formula  space group  system  theory  remark  result
MgCdHgCuO₄  Cm, no. 8  -  LDA  -  density of electronic states g(E) within roughly 0.2 eV on either side of the Fermi level 0.541 states/eV per atom; maximum spin magnetic moment on a single atom 0.000 μ_B
Bi₂O₂Te  I4/mmm, no. 139  under biaxial strain of +0.8% in the (110) plane  PBEsol  -  lowest ω_opt(Γ) (< 0 if imaginary) 44.92 1/cm
Mg₂SnS₃O  Cm, no. 8  shear strain of +1.8% between the [001] and [010] directions  PBEsol  -  calculated direct gap Eg,dir 0.315 eV
B₆Sb₅P  P31m, no. 157  -  PBEsol  -  calculated direct gap Eg,dir 1.002 eV
RuIn₂  P4/mmm, no. 123  -  r2SCAN  without LO-TO splitting  highest optical phonon frequency at Γ 227 1/cm
ZrCuGe  P6₃/mmc, no. 194  -  r2SCAN  -  lowest ω_opt(Γ) (< 0 if imaginary) 76.86 1/cm
ordered In₀.₅Ga₀.₅As₀.₂₅P₀.₅Sb₀.₂₅  P2, no. 3  pressure: 0.5 GPa  PBEsol+D3  doubtful: the gap is so narrow that the bands may be crossed or inverted  calculated direct gap Eg,dir 0.077 eV
Mg₆Hf₂ZrIn₃  C2/m, no. 12  pressure: 2 GPa  r2SCAN+rVV10  -  atomic volume 20.4 Å^3/atom